Crystal	Symmetry	System	Functional	Remark	Result
rock-salt PbSe	Fm-3m	(001)-plane biaxial strain: +2%, cell clamped out of plane	GGA-PBEsol	-	energy relative to the unstrained structure 10.01 meV atom⁻¹; mean in-plane normal stress in the tension-positive convention 2.610 GPa
Y$_{4}$Ti$_{3}$SnO$_{14}$	R-3m	[1-100]–[11-20] shear strain: +4.5%	r²SCAN	-	energy relative to the unstrained structure 8.513 meV atom⁻¹; shear component of the stress tensor 5.030 GPa
Cu$_{2}$CdGeTe$_{4}$	I-4	biaxial ε$_{∥}$ = +0.75%, (110) plane	PET-OMAD-S (machine-learned potential)	-	energy relative to the unstrained structure 0.870 meV atom⁻¹; mean in-plane normal stress in the tension-positive convention 0.639 GPa
Zn$_{2}$InAlO$_{5}$	P6$_{3}$/mmc	biaxial ε$_{∥}$ = +1%, (0001) plane	WC	-	energy relative to the unstrained structure 1.787 meV atom⁻¹; mean in-plane normal stress in the tension-positive convention 2.506 GPa
ordered W$_{0.25}$Mo$_{0.75}$O$_{3}$	Pm	biaxial ε$_{∥}$ = -2.4%, (001) plane	rVV10	-	energy relative to the unstrained structure 12.28 meV atom⁻¹; mean in-plane normal stress in the tension-positive convention -6.524 GPa
Cd2SeSO8	Pm	+1% biaxial strain in the (001) plane	SevenNet-0 (machine-learned potential)	-	energy relative to the unstrained structure 0.786 meV atom⁻¹; mean in-plane normal stress in the tension-positive convention 0.912 GPa
α-KHF$_{2}$	-	-1.5% strain applied along the [110] axis	LDA	-	energy relative to the unstrained structure 0.601 meV atom⁻¹; uniaxial stress σ (positive in tension) -1.046 GPa
Ge3Si	R3m	+3.6% shear strain between [0001] and [11-20]	GGA-PBEsol	-	energy relative to the unstrained structure 4.221 meV atom⁻¹; shear component of the stress tensor 1.695 GPa
NiO	R-3m	+2.4% uniaxial strain along [0001], other dimensions held	rigid-ion Morse (force field)	-	energy relative to the unstrained structure 5.629 meV atom⁻¹; uniaxial stress σ (positive in tension) 8.077 GPa
Cs$_{4}$GaNbBr$_{12}$	R-3m	-0.5% strain applied along the [1-100] axis	GGA-PBE	-	energy relative to the unstrained structure 0.039 meV atom⁻¹; uniaxial stress σ (positive in tension) -0.045 GPa
Fe3NiB4	Pmn21	+2.25% biaxial strain in the (100) plane, other dimensions held	GGA-PBEsol	doubtful	energy relative to the unstrained structure 15.76 meV atom⁻¹
MoC	P3m1	(0001)-plane biaxial strain: +3%, cell clamped out of plane	LDA	doubtful	energy relative to the unstrained structure 45.02 meV atom⁻¹
Hf$_{3}$SnO$_{8}$	Amm2	uniaxially strained by +1.5% along [001], zero transverse strain	GGA-PBE	-	energy relative to the unstrained structure 1.600 meV atom⁻¹; uniaxial stress σ (positive in tension) 3.351 GPa
ordered W$_{0.5}$Mo$_{0.5}$O$_{3}$	P2$_{1}$/m	biaxial ε$_{∥}$ = -1.5%, (001) plane	rev-vdW-DF2	-	energy relative to the unstrained structure 5.843 meV atom⁻¹; mean in-plane normal stress in the tension-positive convention -4.876 GPa
Sc$_{2}$In$_{2}$GaN$_{5}$	Cm	[100]–[010] shear strain: +4.5%	r²SCAN	-	energy relative to the unstrained structure 4.659 meV atom⁻¹; shear component of the stress tensor 2.403 GPa
NiCu5Al2	R-3m	-3% biaxial strain in the (11-20) plane, other dimensions held	GGA-PBEsol	doubtful	energy relative to the unstrained structure 28.39 meV atom⁻¹
ε-Cu$_{3}$Sn	Pmmn	uniaxially strained by -3% along [001], zero transverse strain	PET-OMAD-S (machine-learned potential)	-	energy relative to the unstrained structure 5.816 meV atom⁻¹; uniaxial stress σ (positive in tension) -4.860 GPa
TiNbO$_{4}$	Cmmm	[001]–[010] shear strain: +1.5%	SevenNet-l3i5 (machine-learned potential)	-	energy relative to the unstrained structure 0.696 meV atom⁻¹; shear component of the stress tensor 1.291 GPa
LiZnPO$_{4}$	I-4	-1% strain applied along the [001] axis	PET-OMat-S (machine-learned potential)	-	energy relative to the unstrained structure 0.165 meV atom⁻¹; uniaxial stress σ (positive in tension) -0.404 GPa
Be$_{5}$Pd	F-43m	biaxial ε$_{∥}$ = -0.5%, (110) plane	PET-OMat-S (machine-learned potential)	-	energy relative to the unstrained structure 0.504 meV atom⁻¹; mean in-plane normal stress in the tension-positive convention -1.819 GPa
Ge4N4OS	Cm	+2% uniaxial strain along [010], other dimensions held	SevenNet-0 (machine-learned potential)	-	energy relative to the unstrained structure 2.509 meV atom⁻¹; uniaxial stress σ (positive in tension) 2.688 GPa
LiInTe$_{2}$	P3m1	biaxial ε$_{∥}$ = +0.75%, (0001) plane	PET-MAD-S 1.6 (machine-learned potential)	-	energy relative to the unstrained structure 0.687 meV atom⁻¹; mean in-plane normal stress in the tension-positive convention 0.441 GPa
GeSiCSn	P3m1	uniaxially strained by +3.6% along [0001], zero transverse strain	MACE-MPA-0 (machine-learned potential)	-	energy relative to the unstrained structure 10.74 meV atom⁻¹; uniaxial stress σ (positive in tension) 4.606 GPa
Y2O3	P-421c	+2.4% biaxial strain in the (110) plane, other dimensions held	CHGNet 0.3.0 (machine-learned potential)	-	energy relative to the unstrained structure 11.07 meV atom⁻¹; mean in-plane normal stress in the tension-positive convention 3.834 GPa
Ce$_{3}$ZrO$_{8}$	C2/m	biaxial ε$_{∥}$ = -0.75%, (100) plane	GGA-PBEsol	-	energy relative to the unstrained structure 1.159 meV atom⁻¹; mean in-plane normal stress in the tension-positive convention -2.025 GPa
ordered NaCl$_{0.8}$Br$_{0.2}$	R-3m	biaxial ε$_{∥}$ = +2.4%, (0001) plane	PET-MAD-S 1.6+D3(BJ) (machine-learned potential)	-	energy relative to the unstrained structure 3.366 meV atom⁻¹; mean in-plane normal stress in the tension-positive convention 0.969 GPa
YGa2AlN4	Pm	+0.8% uniaxial strain along [100]	PET-OMat-S (machine-learned potential)	-	energy relative to the unstrained structure 0.422 meV atom⁻¹; uniaxial stress σ (positive in tension) 1.389 GPa
ordered ZnSe$_{0.5}$Te$_{0.5}$	R3m	(0001)-plane biaxial strain: +2.4%, cell clamped out of plane	Stillinger-Weber (force field)	-	energy relative to the unstrained structure 15.67 meV atom⁻¹; mean in-plane normal stress in the tension-positive convention 3.722 GPa
Zn4SnSiO8	I-4	-0.5% biaxial strain in the (110) plane	rigid-ion Morse (force field)	-	energy relative to the unstrained structure 0.345 meV atom⁻¹; mean in-plane normal stress in the tension-positive convention -0.896 GPa
PdNiGe$_{2}$	P2$_{1}$/m	-1.5% strain applied along the [010] axis	GGA-PBEsol	doubtful	energy relative to the unstrained structure 1.079 meV atom⁻¹
YScAuGa	P-43m	-1.6% biaxial strain in the (001) plane	PET-OMAD-S (machine-learned potential)	-	energy relative to the unstrained structure 2.303 meV atom⁻¹; mean in-plane normal stress in the tension-positive convention -1.110 GPa
cubic BaSnO$_{3}$	Pm-3m	biaxial ε$_{∥}$ = -2%, (111) plane	GGA-PBEsol	-	energy relative to the unstrained structure 11.82 meV atom⁻¹; mean in-plane normal stress in the tension-positive convention -6.757 GPa